DFT results

adsorbed MoOI3 on Mo(110) by detailed balance with unit sticking on optB88-vdW//rev-vdW-DF2 (remark: the same calculation in rev-vdW-DF2 missed its lab check on binding energies; some starts fell apart, so it may be short-lived) -> log10 k_des (s⁻¹) at 200 °C -52.3, log10 k_des (s⁻¹) at 300 °C -39.8, log10 k_des (s⁻¹) at 400 °C -31.1
SiCl4 adsorbed on Ru(0001) by detailed balance with unit sticking on optB88-vdW//rev-vdW-DF2 (remark: the same calculation in rev-vdW-DF2 missed its lab check on binding energies) -> log10 k_des (s⁻¹) at 200 °C 9.7, log10 k_des (s⁻¹) at 300 °C 10.7, log10 k_des (s⁻¹) at 400 °C 11.3
Si-terminated hexagonal MoSi2(10-11) with adsorbed MoOBr4 by detailed balance with unit sticking on optB88-vdW//rev-vdW-DF2 (remark: the same calculation in rev-vdW-DF2 missed its lab check on binding energies; the surface itself rearranges) -> log10 k_des (s⁻¹) at 200 °C -17.6, log10 k_des (s⁻¹) at 300 °C -11.3, log10 k_des (s⁻¹) at 400 °C -7.0
HBr adsorbed on Si/Ti-terminated C54-TiSi2(131) (axes a < b < c) by detailed balance with unit sticking on optB88-vdW//rev-vdW-DF2 (remark: the same calculation in rev-vdW-DF2 missed its lab check on binding energies; some starts fell apart, so it may be short-lived) -> log10 k_des (s⁻¹) at 200 °C 12.4, log10 k_des (s⁻¹) at 300 °C 12.7, log10 k_des (s⁻¹) at 400 °C 12.9